Simulation summary

crystal  theory  remark  result
the reaction H2O* + O* → 2 OH* on Ru(0001)  harmonic transition-state theory on rev-vdW-DF2  this method missed its lab check on barriers  base-10 logarithm of the per-site forward rate constant in s⁻¹ at 200 °C and unit coverages 7.3; base-10 logarithm of the per-site forward rate constant in s⁻¹ at 300 °C and unit coverages 8.0; base-10 logarithm of the per-site forward rate constant in s⁻¹ at 400 °C and unit coverages 8.6; common logarithm of the rate constant of the back reaction in s⁻¹ per site, at 300 °C and unit coverages 10.3
the reaction BF* → B* + F* on Mo(111)  harmonic transition-state theory on rev-vdW-DF2  this method missed its lab check on barriers  log10 of the rate constant of the forward reaction in s⁻¹ at 200 °C 5.1; log10 of the rate constant of the forward reaction in s⁻¹ at 300 °C 6.3; log10 of the rate constant of the forward reaction in s⁻¹ at 400 °C 7.2; common logarithm of the rate constant of the back reaction in s⁻¹ per site, at 300 °C and unit coverages 5.2